Compound & Symmetry & Case & Functional & Remark & Result \\
\hline
Ge2TeSeS5 & Cm, no. 8 & - & LDA & doubtful: it includes the strain energy of another functional's geometry & formation energy -0.23 eV per atom \\
rhombohedral Pt$_3$Se$_4$ & No. 166 & - & r²SCAN+rVV10 & - & density of states within about 0.4 eV of the Fermi energy 0.319 states/eV per atom \\
monoclinic Cd$_2$MgHg$_3$Zn$_2$S$_8$ & No. 5 & - & PBEsol & - & V/N 23.2 Å³/atom \\
C15 LaCo$_2$ & No. 227 & - & MACE-MPA-0 (machine-learned potential) & - & formation energy -0.05 eV per atom \\
monoclinic ZrSn$_3$TeS$_7$ & No. 6 & - & HSE06+D3(BJ) & doubtful: it includes the strain energy of another functional's geometry & ΔH$_{mix}$ relative to ZrSn$_3$S$_8$ (P2/m) and ZrSn$_3$Te$_8$ (P2/m) 11.20 meV per atom \\
(1 0 0) monoclinic CoNi$_4$Cu$_5$ surface & No. 12 & 12.4 Å film & HISS & - & calculated bandgap 0.00 eV \\
orthorhombic Mn$_3$FePt$_2$Ni$_6$ & No. 25 & - & r²SCAN & - & density of states within about 0.4 eV of the Fermi energy 0.553 states/eV per atom; degree of spin polarisation around E$_F$ -22.65 %; largest on-site spin moment 3.727 μ_B \\
(0 0 1) tetragonal IrPt surface & No. 141 & 11.6 Å film & r²SCAN+SOC & - & density of states within about 0.2 eV of the Fermi energy 1.175 states/eV per atom \\
Ta2Nb2Ru & I4/mmm & (110) surface, 4.5 Å film & r²SCAN & - & ⟨d$_{NN}$⟩ 2.603 Å; film thickness (nucleus to nucleus) 2.249 Å; separation of the closest pair of atoms 2.522 Å \\
Ti3Cu3O & Fd-3m & F substituting for O, 1 in 4 & PBEsol+DMFT & - & highest long-lived on-site d-electron moment in the paramagnetic (PM) phase 0.339 μ_B; largest instantaneous d-shell magnetic moment 1.664 μ_B \\
(11$\bar{2}$0) trigonal MgHgZn$_2$Te$_4$ surface & No. 156 & 4.4 Å film & PBEsol & - & electron affinity (EA) 3.23 eV \\
trigonal WMoCr & No. 156 & - & PET-OMat-S (machine-learned potential) & - & bulk modulus B$_0$ 256 GPa \\
hexagonal Hf$_3$CoNi$_2$Al$_3$ & No. 189 & - & HISS & - & density of states within about 0.4 eV of the Fermi energy 0.395 states/eV per atom \\
orthorhombic BaSn$_2$O$_3$ & No. 29 & neutral O vacancy defect (Vac$_{O}$) (site 3 of 3), 24-atom cell, from the pure elements & PBEsol & - & ΔE$_f$ 3.94 eV \\
Nb3W4Mo & P4mm & (110) surface, 11.2 Å film & r²SCAN+D3(BJ)-ATM+SOC & - & density of states within about 0.2 eV of the Fermi energy 0.706 states/eV per atom \\
tetragonal La$_7$Bi$_2$SbN$_2$ & No. 139 & neutral O in an interstitial position (O$_{i}$), 24-atom cell, from the pure elements & LDA & doubtful: it includes the strain energy of another functional's geometry & ΔE$_f$ -4.30 eV \\